Computed values

hexagonal Ti2AlC (titanium aluminum carbide) [P63/mmc, no. 194], argon trapped by the carbon vacancy, Ar next to 6 Ti by r2SCAN => shortest Ar-Ti interatomic distance 2.34 Å, Ar–vacancy distance (vacancy on the nearest ideal C site) 0.00 Å